Computed values

According to hybrid DFT (HSE06), the (001) surface of chalcopyrite InAlAs2 (I-42d) (ending in half a plane of InAl over 2 As, from the bulk band edges) has an E_vac − E_CBM of 3.55 eV.

According to hybrid DFT (HSE06), Ge on Si's site next to interstitial O in beta-Si3N4 (P63/m) (remark: the host may rearrange around Ge_Si–O_i(-2)) has a metastable E(−2/−1) - E_VBM of 2.25 eV and a metastable E_CBM - E(−2/−1) of 3.52 eV.

At the PBE0 level, the Sr(La)–N(O) complex in A-type lanthana (remark: the host may rearrange around N_O–Sr_La(+1); the host may rearrange around N_O(+2)) shows a pair binding energy for N(O)^{+2} + Sr(La)^{-1} → (N(O)–Sr(La))^{+1} (energy cost of separating the pair) of 0.47 eV.

At the r²SCAN+rVV10 with HSE06 band edges level, a V(Se) center in hexagonal cadmium selenide (CdSe) (P6_3mc, hexagonal) (2b site (1/3, 2/3, 0.44), under the growth conditions most favorable for the defect) (remark: further charges may be stable) shows a defect formation energy ΔHD,q (q = +2, EF = EV) of -0.36 eV and a defect formation energy ΔHD,q (q = 0, EF = EV) of 1.33 eV.